DFT results

Compound & Space group & Theory & Remark & Energy of mixing from AlAs and AlSb in the Fm-3m structure [meV/atom] \\
\hline
Al4SbAs3 & Pm-3m & DFT-LDA & doubtful: the cell and its end members may not have kept one structure & 54.66 \\